Computed values

1. AgAsSe in Pnma: LAK calculated E_g 0.00 eV
2. MoPt2 in Immm, no. 71, biaxial ε_∥ = -0.8%, (100) plane: r²SCAN+SOC calculated E_g 0.00 eV
3. AlNiP in I4/mmm, no. 139: WC calculated E_g 0.00 eV
4. CsYS2 in R-3m, on the lattice of CsLaS2: DFT-HSE06 calculated E_g 3.33 eV
5. CsRbCaH4 in I4mm, +4.5% shear strain between [100] and [001]: DFT-HSE06 calculated E_g 4.11 eV
6. Fr2KLaI6 in Fm-3m, no. 225: DFT-PBEsol calculated E_g 3.36 eV
7. manganous oxide in P63mc, no. 186, at the lattice parameters of CdO: DFT (LDA) calculated E_g 0.00 eV [experiment: unstrained MnO (Fm-3m): band gap 3.7 eV]
8. germanium disulphide in Fdd2, no. 43: DFT-HSE06 calculated E_g 3.65 eV [experiment: GeS2 (phase not stated): band gap 3.4 eV]
9. HfAl2Si in I4/mmm: HISS+SOC calculated E_g 0.00 eV
10. BaAs in P-6m2, on the lattice of BaSb: B3LYP calculated E_g 1.09 eV
11. CdAlAsSe in R3m, no. 160: DFT-HSE06 calculated E_g 1.98 eV
12. MgCaSe2 in R3m, no. 160: DD-PBE0+SOC calculated E_g 3.96 eV